DFT results

MACE-MPA-0 (machine-learned potential) predicts that Sr4Te3Se (space group Pm-3m, no. 221) has a V/N of 36.4 Å^3/atom.
PBE+D3(BJ) predicts that In3GaTe4 (space group P3m1, no. 156) ((0001) plane strained biaxially by -1%) has a V/N of 33.5 Å^3/atom.